* orthorhombic silver metaphosphate (P2₁2₁2₁, No. 19), gap: HSE06, wavelength: 1550, thickness: 500: r2SCAN+rVV10 theoretical Kane energy of the transition across the least direct gap 0.00 eV
* cubic scandium nitride: r2SCAN+rVV10 theoretical Kane energy of the transition across the least direct gap 4.28 eV